Computed values

crystal, space group, system, functional, calculated minimum vertical band gap [eV]
tetragonal aluminum orthoniobate, I-4m2, under biaxial strain of -1% in the (001) plane, PBEsol, 1.790
tetragonal NaLi2AgI4, I-42m, -, r2SCAN, 3.692